Simulation summary

Q: What does mBJ give for Rb2KInF6 [Fm-3m, no. 225]?
A: The average electron effective mass is 0.81 m_e.

Q: What does DFT-PBEsol give for Tl6SiGeF14 [Cmmm, no. 65] (P = 3 GPa)?
A: The average electron effective mass is 0.47 m_e.

Q: What does DFT-PBEsol give for Mg3InGaO6 [R3m, no. 160]?
A: The average electron effective mass is 0.29 m_e.

Q: What does DFT-PBE give for CaV2O6 [C2/m, no. 12] (P = 1.5 GPa) (remark: doubtful)?
A: The average electron effective mass is 5.88 m_e.

Task: estimate the DFT (r2SCAN) result for Sr2HfZrO6 [P4/mmm, no. 123].
Answer: average electron effective mass 0.51 m_e

Task: estimate the DFT-PBEsol result for CaAl2ZrO6 [R32, no. 155] (remark: doubtful).
Answer: average electron effective mass 1.58 m_e

Task: estimate the DFT-PBE result for InAlN2 [Cm] (+1.6% biaxial strain in the (001) plane, other dimensions held).
Answer: average electron effective mass 0.16 m_e

Q: What does MS2 give for In3P2As [I-4m2]?
A: The average electron effective mass is 0.06 m_e.

Q: What does DFT (LDA) give for CsPt2Se3 [R-3m] (-1% biaxial strain in the (10-10) plane) (remark: doubtful)?
A: The average electron effective mass is 0.34 m_e.

Task: estimate the DFT-PBEsol result for GeSi9 [Imm2, no. 44] (strained +2.25% in shear between [100] and [001]) (remark: doubtful: the gap is so narrow that the bands may be inverted).
Answer: average electron effective mass 0.28 m_e

Q: What does DFT-PBEsol give for BaNiF4 [Cmc21, no. 36] (remark: doubtful)?
A: The average electron effective mass is 1.66 m_e.

Task: estimate the DFT-PBEsol result for SnGeC2 [Cm] (+1% biaxial strain in the (001) plane, other dimensions held).
Answer: average electron effective mass 0.19 m_e

Task: estimate the DFT (LDA) result for Mg2Zn3O5 [Cm, no. 8] (+1% uniaxial strain parallel to [100]).
Answer: average electron effective mass 0.25 m_e

Q: What does DFT-PBE give for Pb2ZrTiO6 [Pmm2, no. 25] (remark: doubtful)?
A: The average electron effective mass is 1.03 m_e.

Task: estimate the DFT-PBEsol result for Na2SiO3 [Cmc21].
Answer: average electron effective mass 0.46 m_e

Q: What does GLLB-SC give for Ga3AlO6 [Cm, no. 8] (+1.5% uniaxial strain parallel to [001])?
A: The average electron effective mass is 0.32 m_e.